rVV10 gives a two-dimensional crystal of Sn2Te2Se (space group R-3m, rhombohedral) (2 monolayers) (remark: doubtful: the k-mesh, or the interpolation on it, may be too coarse) an average DOS within approximately ±0.2 eV of the Fermi level of 0.542 states/eV per atom.

HSE gives a (110) slab of NiAlS2 (space group I-42d, tetragonal) (7.3 Å thick) a theoretical electronic band gap of 2.62 eV.